First-principles data

surface reaction CH2NH2_ads → CH2_ads + NH2_ads over Ni(111) by optB88-vdW//rev-vdW-DF2 (remark: the same calculation in rev-vdW-DF2 missed its lab check) → activation barrier from the adsorbed reactant 1.15 eV
low-density a-InGaZnO4 (ρ = 5.53 g/cm³), O atom (bonded to 2 In and 1 Zn; 3.35 Å from the defect) at interstitial H (charge -1; as H on metal; nearest metals In at 1.9 Å, In at 2.0 Å, In at 3.6 Å, In at 3.7 Å and In at 3.7 Å) by LAK on r2SCAN geometries (remark: such values missed their lab check; a learned potential made the glass; usually not the lowest form at this charge) → quadrupole coupling C_Q of ¹⁷O 4.91 MHz
ferroelectric orthorhombic hafnium(IV) oxide, B interstitial migration, path: the lowest for long-range travel along one line, charge -1 by GGA-PBEsol (remark: not checked against measurements) → migration barrier 1.51 eV
neutral Si–N hydrolysis of Si(NH2)(OH)2-NH2 (Si3N4 cluster model) in water, 3 further explicit waters, in pure water, associative path by B3LYP-D4/C-PCM (remark: this method missed its lab check; ωB97M-V's Si-N barriers are far below those from measured etch rates) → Gibbs energy rise at 25 °C (between the two points that set ωB97M-V's barrier) 59.7 kJ/mol
the reaction CCCHCO* → CHCO* + C2* on Mo(110) by rev-vdW-DF2 (remark: not checked against measurements) → reaction energy (each species adsorbed separately) -0.62 eV
first transition state in the aqueous cleavage of the Si-O bond of Si(OSiH3)2F-OSiH3 (a cluster model of SiO2) by water (helped by F⁻), 3 further explicit waters, etchant at 1 mol/L, associative path; at this point: Si-O forms by ωB97M-V/SMD//B3LYP-D4 → Si-O Wiberg bond order (bond to the leaving group) 0.74, intrinsic atomic orbital charge on the central Si 1.95 e, intrinsic atomic orbital charge on the leaving O -1.01 e, Si-O Wiberg bond order (forming bond) 0.20
NaCl-type MgO with 8 Sr substituted for Mg per 16 formula units, one quasi-random cell, stress-free, space group P1 by HSE06 on r2SCAN+rVV10 geometries (remark: not checked against measurements) → theoretical band gap 4.36 eV
amorphous 3:1:1 indium-gallium-zinc oxide, In atom (neighbours O at 2.06, 2.16 and 2.20 Å; H at 1.70 Å; nearest metal Zn at 3.02 Å; 1.7 Å from the defect) at an O vacancy holding two H (charge 0; as two H on metals; the missing O was bonded to 3 In and 1 Ga; nearest metals Ga at 1.8 Å, In at 2.3 Å, In at 2.7 Å, In at 2.7 Å and In at 3.4 Å) by LAK ΔSCF on r2SCAN geometries (remark: not checked against measurements; a learned potential made the glass) → core-level In 3d binding-energy shift (relative to its element's mean in the defect-free film) -0.10 eV